Ni₂ZnHgGa₂ [Pmmm, No. 47] (1/1 superlattice) was studied in r²SCAN, where its average bond length from Hg to its 10 closest atoms equals 2.770 Å.